compound; system; method; remark; result
Ru(0001) with 0.25 ML of O in hcp hollows, (2×2); band of the Hf-Cl stretch of Cl bonded to Hf (one mode per cell) at the reacting site after the step HfCl4 → HfCl3* + Cl*, cell covering 1.0 square nanometres; rev-vdW-DF2; "such values missed their lab check in r2SCAN+rVV10; the product may have lower forms"; band position (harmonic approximation) 352 1/cm
hydroxylated α-cristobalite SiO2(101) (single silanols, 4.9 OH/nm²); "gain peak (mostly the antisymmetric deformation of CH3 bonded to N; the lower in wavenumber of 2 such) in the infrared difference spectrum (after less before, reacting groups only, field normal to the surface, 20 cm-1 line width) of the step O-H* + Mo(NMe2)4 → O-Mo(NMe2)3* + HNMe2, cell covering 1.6 square nanometres"; r2SCAN+rVV10; "such values missed their lab check in r2SCAN+rVV10; the product may have lower forms"; band position (harmonic approximation) 1475 1/cm
adsorbate-free Mo(110); "band of the twist of CH2 bonded to C and three Mo (mixed with the antisymmetric deformation of CH3 bonded to C; rock of CH3 bonded to C; one mode per cell) at the reacting site after the step ZnEt2 → ZnEt* + Et*, cell covering 1.1 square nanometres"; rev-vdW-DF2; "such values missed their lab check in r2SCAN+rVV10; the product may have lower forms"; band position (harmonic approximation) 1130 1/cm
bare Ir(111); band of the symmetric C-H stretch of CH3 bonded to Ir (one mode per cell) at the reacting site after the step GaMe3 → GaMe2* + Me*, 1.0 nm² cell; rev-vdW-DF2; "such values missed their lab check in r2SCAN+rVV10; the product may have lower forms"; band position (harmonic approximation) 2914 1/cm
otherwise H-covered Si(111); band of the antisymmetric Si-H stretch of SiH3 bonded to Si (one mode per cell) at the reacting site after the step Si2H6(g) → Si2H5* + H* (at two neighbouring top atoms (bare Si and bare Si)), 1.2 nm² cell; DFT-PBEsol; the product may have lower forms; band position (harmonic approximation) 2159 1/cm
In0.5Ga0.5P(001)-2x2 covered with H; "band of the P-H stretch of PH bonded to Ga, In and P (one mode per cell) at the reacting site before the step Zn(CH3)2(g) + H* → ZnCH3* + CH4(g) (at a surface P atom; with one H on each dimer), cell covering 1.3 square nanometres"; rev-vdW-DF2; -; band position (harmonic approximation) 2306 1/cm
AlN(10-10), with one OH on each top Al and one H on each top N; "band of the symmetric N-C stretch of CH3 bonded to N (mixed with the rock of CH3 bonded to N; 3 modes per cell) at the reacting site after the step O-H* + Hf(NMe2)4 → O-Hf(NMe2)3* + HNMe2, 0.9 nm² cell"; rev-vdW-DF2; the product may have lower forms; harmonic vibrational frequency (intensity-weighted average) 944 1/cm
(0001)-oriented β-Si3N4 with 6.0 NH2 and 6.0 NH surface species per nm²; band of the symmetric C-H stretch of CH3 bonded to C (2 modes per cell) at the reacting site before the step N-Hf(NH2)(NEtMe)2* + NH3 → N-Hf(NH2)2(NEtMe)* + HNEtMe (earlier: Hf(NEtMe)4 binds at N-H and loses NEtMe as HNEtMe, then NH3 replaces the grafted group's NEtMe with NH2, releasing HNEtMe), cell covering 1.5 square nanometres; rev-vdW-DF2; such values missed their lab check in r2SCAN+rVV10; harmonic vibrational frequency (intensity-weighted average) 2926 1/cm